Calculated properties

Calculations on the (100) surface plane of Ag3PtMg2O6 in C2/m, no. 12 (slab thickness = 7.6 Å) with HSE06 hybrid DFT yield an electron work function of 5.99 eV.
Calculations on the (001) surface plane of Al3NiY in Pnma, no. 62 (slab thickness = 21.1 Å) with DFT-LDA yield an electron work function of 3.14 eV.
Calculations on a (100) film of NbPd (about 9 Å thick (on the ordered crystal's own axes)) with HSE06 hybrid DFT yield an electron work function of 4.36 eV.
Calculations on the (110) surface plane of AgPd4Ca5 in P4/mmm, no. 123 (slab thickness = 5.0 Å) with DFT (PBEsol) yield an electron work function of 2.78 eV.